Simulation summary

Within r2SCAN, CrS (P42/mmc) is found to have an electron effective mass for density of states calculations of 2.72 m_e, a smallest principal value of the conduction-band effective mass tensor of 0.48 m_e, an electron effective mass in the heaviest direction of 0.74 m_e, an interband spacing to the next-higher band at the electron band edge of 0.00 eV, a DOS effective mass m_d* for holes of 9.71 m_e and a minimum eigenvalue of the hole effective-mass tensor of 3.39 m_e. Within G₀W₀@r²SCAN, GaAlAs2 (P3m1) is found to have a min. E_g^dir (G0W0, r2SCAN start) of 2.01 eV and an offset of the smallest direct gap above the band gap in G0W0 starting from r2SCAN of 0.00 eV. Within r2SCAN, Ba8Pt (#139) is found to have a density of 3.99 g/cm³ and a cohesive energy (E_coh) of 2.67 eV atom⁻¹. Within r²SCAN, of the electrons alone, at long wavelengths, LiPbInSe3 (#63) is found to have a double refraction of 0.133 and a refractive index (RI) of 3.311. Within r²SCAN, of the electrons alone, AuVO3 (#12) is found to have a double refraction of 0.350 and a refractive index (RI) of 2.549. Within r²SCAN+rVV10, from the Fermi surface, SrInI (#164) is found to have a mean plasma frequency of 1.64 eV. Within r²SCAN+D4, NeAs2 (#194) (remark: or more) is found to have a hole effective mass in the heaviest direction of 50 m_e. TlInBr2 (Fm-3m) was studied in HSE06, where its theoretical band gap equals 1.89 eV. Within r²SCAN+rVV10, Pt2H (#160) is found to have a net spin moment of 0.00 μB per atom. Within r2SCAN, MgWN2 (P63/mmc) is found to have an electron effective mass for density of states calculations of 2.94 m_e, a smallest principal value of the conduction-band effective mass tensor of 0.35 m_e, an electron effective mass in the heaviest direction of 25.63 m_e, an interband spacing to the next-higher band at the electron band edge of 0.00 eV, a DOS effective mass m_d* for holes of 0.44 m_e and a minimum eigenvalue of the hole effective-mass tensor of 0.30 m_e. Within G₀W₀@r²SCAN (with r²SCAN's spin-orbit coupling added), NaGaI4 (#82) is found to have a theoretical lowest direct energy gap at the G0W0 level including spin–orbit interaction of 4.93 eV and a theoretical G0W0+SOC direct–fundamental gap difference of 0.13 eV. Within r²SCAN+rVV10, from the optical spectrum, rutile VO2 (P42/mnm) is found to have an ω_p,intra of 3.26 eV. Within r2SCAN, LiBeSb (#186) is found to have a density of 4.49 g/cm³, an energy relative to competing phases of 14 meV per atom and a cohesive energy (E_coh) of 2.96 eV atom⁻¹. Within r2SCAN, ScTiN (#74) is found to have a cell volume per atom of 14.3 Å³/atom. MgH3SCl3 (#6) was studied in time-dependent LDA, where its energy loss at the strongest EEL peak by time-dependent density functional theory equals 20.7 eV. Cu7Al (#225) was studied in r2SCAN, where its net spin moment equals 0.00 μB per atom. SrAl2Te4 (#97) was studied in r²SCAN+rVV10, where its static dielectric constant κ equals 10.9. Ca3WO6 (R3) was studied in r2SCAN, where its density equals 4.99 g/cm³, its energy relative to competing phases equals 30 meV per atom and its cohesive energy (E_coh) equals 6.16 eV atom⁻¹. Within r²SCAN+rVV10, Cs3Mn2GeCl9 (#160) (remark: or more) is found to have an electron effective mass in the heaviest direction of 50 m_e and a hole effective mass in the heaviest direction of 50 m_e. Within r²SCAN+rVV10, SeBr2Cl2 (I-42m) is found to have a cell volume per atom of 29.6 Å³/atom. RbRu2P2 (#139) was studied in r2SCAN, where its bulk resistivity at room temperature equals 22.7 μΩ·cm. Ca(ClO2)2 (P-1) was studied in r²SCAN, of the electrons alone, where its double refraction equals 0.358 and its refractive index (RI) equals 1.791. Lu2AsBr2 (#164) was studied in PBEsol, where its ratio of the resistivity along the least conductive direction to that along the most conductive equals 54.20, its minimum eigenvalue of the electron-phonon resistivity tensor ρ_e-ph at 300 K equals 20.00 μΩ·cm, its line resistivity at 8 nm linewidth and 300 K (square cross-section) equals 34.8 μΩ·cm, its Drude scattering time τ at 300 K equals 13.6 fs, its unscreened plasma energy ħω_p calculated with the PBEsol functional equals 3.47 eV and its resistivity due to phonon scattering at 77 K, calculated with Ziman's formula equals 5.72 μΩ·cm. YHfO2N (#160) was studied in r²SCAN+rVV10, where its theoretical band gap equals 2.51 eV.